Formula, Symmetry, Case, Method, Result
BaSr2In3, -, "(101)-oriented film, parent-cubic {310} orientation, with a thickness of about 8 Å", GGA-PBEsol, density of states within about 0.2 eV of the Fermi level 0.677 states/eV per atom
Fe4Ni (10-11) surface, "R-3m, rhombohedral", 8.4 Å thick film, SOGGA, magnetic moment 2.32 μB/atom